Calculated properties

[r2SCAN-D4/SMD//B3LYP-D4 with no outer waters and a literature proton hydration energy] [TiF3(OH)(H2O)2]/[TiF3(OH)(H2O)2]⁻ couple in aqueous solution (remark: the same calculation in ωB97M-V/SMD missed its lab check; the method's mean absolute error on like measurements is 0.26 V): E°_red (vs. SHE) = -1.35 V
[PBE0-D3(BJ)/SMD//B3LYP-D4 with no outer waters and a literature proton hydration energy] aqueous half-reaction [WOF5(OH)]²⁻ + e⁻ → [WOF5(OH)]³⁻ (remark: the same calculation in ωB97M-V/SMD missed its lab check; the method's mean absolute error on like measurements is 0.38 V): E°_red (vs. SHE) = -2.08 V
[DLPNO-CCSD(T)/CBS//B3LYP-D4 plus ωB97M-V/SMD solvation with no outer waters and a literature proton hydration energy] the aqueous half-reaction [PtCl(OH)3(H2O)2] + 2 e⁻ ⇌ [PtCl(OH)3]²⁻ + 2 H2O (remark: the same calculation in ωB97M-V/SMD missed its lab check; the method's mean absolute error on like measurements is 0.29 V): E°_red (vs. SHE) = 0.51 V
[PBE0-D3(BJ)/SMD//B3LYP-D4 with no outer waters and a literature proton hydration energy] [Ru(C10H12N2O8)(H2O)]⁻ + e⁻ ⇌ [Ru(C10H12N2O8)(H2O)]²⁻ (aq), ligand, in any protonation state: ethylenediaminetetraacetate (remark: the same calculation in ωB97M-V/SMD missed its lab check; the method's mean absolute error on like measurements is 0.38 V): E°_red (vs. SHE) = -0.49 V